* K5SbO4Br2 [Amm2]: r²SCAN+rVV10 electron effective mass m_e* along the b direction 0.54 m_e, c-axis electron effective mass 0.58 m_e, effective mass of electrons along the crystallographic a axis 0.64 m_e
* (NH4)2PO3F·H2O [P2_1/c]: r²SCAN+rVV10 electron effective mass m_e* along the b direction 0.54 m_e, effective mass of electrons along the crystallographic a axis 0.55 m_e, electron effective mass perpendicular to the ab plane 0.55 m_e
* Mn2MgNaO4 [P-1]: r²SCAN+U electron m* at 11° relative to [101] 1.5 m_e, effective electron mass along a direction 7° from [010] 4.2 m_e, electron effective mass at 30° from the a axis 47 m_e
* SrLaAl3O7 [Cmm2]: r2SCAN effective mass of electrons along the crystallographic a axis 0.49 m_e, c-axis electron effective mass 0.53 m_e, electron effective mass m_e* along the b direction 0.54 m_e
* Mg2TlCs2F7 [I4/mmm]: r2SCAN m_e* (∥ ab) 0.50 m_e, c-axis electron effective mass 10 m_e
* Sn3PbS4 [Pm]: r²SCAN+rVV10 electron m* at 18° relative to [10−1] 0.088 m_e, electron effective mass m_e* along the b direction 0.74 m_e, effective electron mass m*_e (∥ [101]) 1.1 m_e
* C10H10O4 [P-1]: r²SCAN+rVV10 electron effective mass at 11° from the a axis 4.2 m_e, m_e* at 8° from c 28 m_e, m_e* at 14° from the (010) plane normal 37 m_e
* LaNaBr4 [P2/c]: r²SCAN+rVV10 electron m* at 10° relative to the a–b plane normal 42 m_e
* C2H4N8O2Zn [C2/c]: r²SCAN+rVV10 m_e* at 4° from c 2.8 m_e, effective mass of electrons at an angle of 4° to the normal of the (100) plane 5.7 m_e, electron effective mass m_e* along the b direction 14 m_e
* CsRuV2O8 [C2/m]: r2SCAN effective mass of electrons along the crystallographic a axis 1.0 m_e, electron effective mass m_e* along the b direction 1.8 m_e
* LaYPdSe3 [P21/m]: r2SCAN effective mass of electrons at an angle of 6° to the normal of the (100) plane 0.26 m_e, electron effective mass m_e* along the b direction 0.35 m_e, m_e* at 6° from c 1.9 m_e
* 2H-GaS: r²SCAN+rVV10 m_e* (∥ ab) 0.48 m_e, c-axis electron effective mass 0.69 m_e
* Cm2Br3 [C2/m]: r²SCAN+rVV10 electron effective mass m_e* along the b direction 2.9 m_e, m_e* at 6° from c 6.9 m_e, effective mass of electrons at an angle of 6° to the normal of the (100) plane 13 m_e
* LiNaGe2Br6 [C2/c]: r²SCAN+rVV10 electron effective mass m_e* along the b direction 0.51 m_e, effective electron mass m*_e (∥ [10−1]) 1.4 m_e, electron m* at 25° relative to the a–b plane normal 4.2 m_e
* Cs2CuC2O6 [C2/m]: r2SCAN electron effective mass m_e* along the b direction 0.93 m_e
* CrBeRbS3 [Cmcm]: r2SCAN c-axis electron effective mass 0.35 m_e, effective mass of electrons along the crystallographic a axis 5.3 m_e